Calculated properties

Compound & Symmetry & Method & Fermi-level density of states [per eV per atom] \\
\hline
Sr3Ta2O7 & I4/mmm & r²SCAN & 0.20 \\
WMgB$_4$ & Immm, orthorhombic & r²SCAN & 0.19 \\
CrTiSe4 & P2/m & r2SCAN+rVV10 & 0.37 \\
Y4Mg3Au10 & Cmce & r²SCAN & 0.43 \\
NiFeTi$_2$ & P4/mmm, tetragonal & r²SCAN & 0.92 \\
InAgAu$_2$ & Pmmn, orthorhombic & r²SCAN & 0.28 \\
Ga$_4$YCa$_3$ & P4/mmm, tetragonal & r²SCAN & 0.47 \\
Al$_7$Ag$_{12}$Sc$_2$ & P-3, trigonal & r²SCAN & 0.35 \\
RuMn$_2$Cr & P4/mmm, tetragonal & r²SCAN & 0.30 \\
VNiCuZn & P4mm & r²SCAN & 0.63 \\
Y2BiO2 & I4/mmm & r²SCAN & 0.12 \\
Y2Ir4Ge3Si & P-4m2 & r²SCAN & 0.47 \\
BaNi4In6 & I-42m & r²SCAN & 0.44 \\
Sn2SbSe & P4mm & r2SCAN+rVV10 & 0.25 \\
SnSb (tin antimonide) & Cmcm, orthorhombic & r2SCAN+rVV10 & 0.35 \\
Ca2Ag & Pnma & r²SCAN & 0.69 \\